Calculated properties

HISS gives Li11PbNb4O16 (P2) a theoretical highest occupied to lowest unoccupied eigenvalue gap of 2.676 eV and a largest on-site spin moment of 0.539 μ_B.